Simulation summary

the gas-phase oxidative addition Ru(acac)2(CO) + N2H4 → Ru(acac)2(NH2)2(CO), acac: acetylacetonate
functional: ωB97X-D3(BJ)
remark: spin-contaminated
ΔS_TS (298 K, 1 bar, singlet, step 2 of 2, vs. separated reactants): -167.9 J/(mol K)
ΔZPVE (TS minus isolated reactants, singlet PES, step 2 of 2): -5.8 kJ mol⁻¹

MoOF4 + TiCl4 → MoOClF3 + TiCl3F (gas-phase ligand exchange)
functional: ωB97X-D3(BJ)
S(TS) − S(reactants) at 298 K and 1 bar, singlet path, reactants at infinite separation: -157.1 J/(mol K)
zero-point energy correction to the transition-state enthalpy relative to separated reactants, singlet pathway: 2.0 kJ mol⁻¹

O-transfer channel of the gas-phase RhH(PF3)3 + N2O reaction leading to RhH(O)(PF3)3 + N2
functional: ωB97X-D3(BJ)
relative entropy of the step-1-of-2 transition state with respect to the separated reactants at 298 K and 1 bar, triplet pathway: -146.4 J/(mol K)
zero-point part of the transition-state enthalpy, triplet route, step 1 of 2, relative to infinitely separated reactants: -5.4 kJ mol⁻¹

the gas-phase silylation Pt(CH3)2(cod) + SiH2Cl2 → Pt(SiHCl2)(CH3)(cod) + CH4, cod: 1,5-cyclooctadiene
functional: ωB97X-D3(BJ)
ΔS_TS (298 K, 1 bar, singlet, step 2 of 2, vs. separated reactants): -188.1 J/(mol K)
ΔZPVE (TS minus isolated reactants, singlet PES, step 2 of 2): 5.8 kJ mol⁻¹

the gas-phase ligand exchange Rh(C2H4)2(acac) + GeH4 → RhH(C2H4)2 + GeH3OC(CH3)(CHC(CH3)(O)), acac: acetylacetonate
functional: ωB97X-D3(BJ)
ΔS_TS (298 K, 1 bar, singlet, step 1 of 2, vs. separated reactants): -147.9 J/(mol K)
ΔZPVE (TS minus isolated reactants, singlet PES, step 1 of 2): 5.9 kJ mol⁻¹

gas-phase ligand metathesis Mo(N(CH3)2)4 + Si2H6 → MoH(N(CH3)2)3 + CH3N(CH3)SiH2SiH3
functional: ωB97X-D3(BJ)
relative entropy of the step-1-of-2 transition state with respect to the separated reactants at 298 K and 1 bar, triplet pathway: -178.6 J/(mol K)
zero-point part of the transition-state enthalpy, triplet route, step 1 of 2, relative to infinitely separated reactants: 13.7 kJ mol⁻¹

reaction of Ir(acac)(CO)2 with AlH(CH3)2 in the gas phase to give IrH(CO)2 and Al(acac)(CH3)2, acac: acetylacetonate
functional: ωB97X-D3(BJ)
ΔS_TS (298 K, 1 bar, singlet, step 1 of 2, vs. separated reactants): -193.8 J/(mol K)
ΔZPVE (TS minus isolated reactants, singlet PES, step 1 of 2): 5.8 kJ mol⁻¹

the gas-phase silylation Ir(cod)Cp + SiH4 → Ir(SiH3)(cod) + CpH, cod: 1,5-cyclooctadiene
functional: ωB97X-D3(BJ)
ΔS_TS (298 K, 1 bar, singlet, step 2 of 2, vs. separated reactants): -158.8 J/(mol K)
ΔZPVE (TS minus isolated reactants, singlet PES, step 2 of 2): 3.3 kJ mol⁻¹